{"compound": "Li₂AgF₆", "space_group": "P4₂/mnm", "method": "DFT (r2SCAN)", "ab-plane hole mass [m₀]": 1.9}
{"compound": "Sr3Pd3In", "space_group": "Cmcm", "method": "DFT (r2SCAN)", "interband imaginary permittivity ε″ at 3 eV": 6.8, "interband imaginary permittivity ε″ at 5 eV": 3.1}
{"compound": "PtF5", "space_group": "C2/c", "method": "r2SCAN+rVV10", "stiffness matrix element C46 [GPa]": 1.2}
{"compound": "Sr₂Pd₄GaSn₃", "space_group": "P4̄m2", "method": "DFT (r2SCAN)", "hyperbolic spectral bandwidth Δ(ħω) [eV]": 0.00, "mean ε2 over 800–2500 nm (interband only, no Drude term)": 36}